| Compound | Space group | Case | measured | Functional | Remark | Result |
|---|---|---|---|---|---|---|
| rhombohedral Ni3PO7 | R3m, rhombohedral | - | - | SCAN | not the ground state; doubtful | N(E) within ~0.4 eV of EF 0.530 states/eV per atom |
| orthorhombic NbNiGe | Pnma, orthorhombic | - | - | WC | - | N(E) within ~0.4 eV of EF 0.624 states/eV per atom |
| trigonal ZrPt4S7Se3 | P3m1, trigonal | +1.6% isotropic strain within the (0001) plane | - | MS-B86bl | - | N(E) within ~0.4 eV of EF 0.098 states/eV per atom |
| tetragonal ordered Ta0.5Nb0.5W0.5Mo0.5 | P4222, tetragonal | - | Ta0.5Nb0.5W0.5Mo0.5 (Im-3m): Young's modulus = 220 GPa | GGA-PBEsol | - | N(E) within ~0.4 eV of EF 0.705 states/eV per atom; Voigt–Reuss–Hill shear modulus 87.61 GPa; Young's modulus E in the Hill approximation 235.1 GPa; largest normal-mode wavenumber at the simulation cell's Brillouin-zone center 247.4 cm^-1; ΔE vs. F-43m order -1.652 meV/atom; Poisson's ratio (Hill) 0.342 |
| Hf4MoSe8Te2 | P3m1 | - | - | rev-vdW-DF2 | - | N(E) within ~0.4 eV of EF 0.359 states/eV per atom |
| tetragonal CoPt2Ni3Si6 | P4mm, tetragonal | uniaxial [110] strain of +1% | - | r²SCAN | - | N(E) within ~0.4 eV of EF 0.253 states/eV per atom; energy difference ΔE with respect to the unstrained lattice 1.049 meV/atom; uniaxial tensile stress (negative in compression) 2.743 GPa |
| orthorhombic IrPb | Cmcm, orthorhombic | - | - | GGA-PBEsol | - | N(E) within ~0.4 eV of EF 0.623 states/eV per atom |
| monoclinic NbWCu2Al4 | C2, monoclinic | - | - | r²SCAN | - | N(E) within ~0.4 eV of EF 0.557 states/eV per atom |
| orthorhombic Nb2TaIrO8 | Imm2, orthorhombic | - | - | LAK | - | N(E) within ~0.4 eV of EF 0.310 states/eV per atom |
| tetragonal Ti4Ru2NiAl9 | P4mm, tetragonal | uniaxial [001] strain of +1% | - | HISS | - | N(E) within ~0.4 eV of EF 0.449 states/eV per atom; energy difference ΔE with respect to the unstrained lattice 0.568 meV/atom; uniaxial tensile stress (negative in compression) 1.379 GPa |
| orthorhombic WRu6Ti5 | Cmmm, orthorhombic | same cell size and shape as WRu6Al5 | - | HSE06 | - | N(E) within ~0.4 eV of EF 0.318 states/eV per atom |
| hexagonal Ru3GaGe2 | P6/mmm, hexagonal | ordered P6/mmm structure with 60% unlike-atom pairs | - | HSE06 | - | N(E) within ~0.4 eV of EF 0.578 states/eV per atom |
| rhombohedral W6Ni7 | R-3m, rhombohedral | (0001) plane strained biaxially by +1.5%, remaining dimensions unchanged | - | GGA-PBEsol | - | N(E) within ~0.4 eV of EF 1.111 states/eV per atom; energy difference ΔE with respect to the unstrained lattice 11.72 meV/atom; average in-plane stress (σxx + σyy)/2 (tensile > 0) 9.707 GPa |
| tetragonal TiCoIrAl | P4222, tetragonal | - | - | r²SCAN | - | N(E) within ~0.4 eV of EF 0.307 states/eV per atom; spin polarization near the Fermi level 74.53 %; maximum spin magnetic moment on a single atom 1.335 Bohr magnetons |
| trigonal Ta2TiSi3C6 | P3m1, trigonal | +3% isotropic strain within the (11-20) plane | - | HSEsol | doubtful: the average over energy may be far from the value at the Fermi level itself, and can even change the other way | N(E) within ~0.4 eV of EF 0.245 states/eV per atom |
| orthorhombic TiAu4 | Pnma, orthorhombic | -0.75% isotropic strain within the (001) plane | - | GGA-PBEsol | - | N(E) within ~0.4 eV of EF 0.435 states/eV per atom; energy difference ΔE with respect to the unstrained lattice 1.675 meV/atom; average in-plane stress (σxx + σyy)/2 (tensile > 0) -2.126 GPa |